Calculated properties

r2SCAN gives NaLaS4 in I422 a total magnetic moment per atom of 0.00 Bohr magnetons per atom.
r2SCAN predicts that SrB2O3F2 in P21 has a total magnetic moment per atom of 0.00 Bohr magnetons per atom.
r2SCAN gives CrF4Li in #65 (remark: the magnetic order is undecided) a total magnetic moment per atom of 0.50 Bohr magnetons per atom.
r2SCAN+rVV10 gives LiCu3O4 in C2/m a total magnetic moment per atom of 0.00 Bohr magnetons per atom.
r2SCAN+rVV10 gives Na3Ni4Se8 in R-3m a total magnetic moment per atom of 0.20 Bohr magnetons per atom.
r2SCAN gives ThP2 in P4/nmm a total magnetic moment per atom of 0.00 Bohr magnetons per atom.
r2SCAN predicts that BCuMg2Ni5 in #139 has a total magnetic moment per atom of 0.00 Bohr magnetons per atom.
r2SCAN+rVV10 gives GeLi5P3 in #12 a total magnetic moment per atom of 0.00 Bohr magnetons per atom.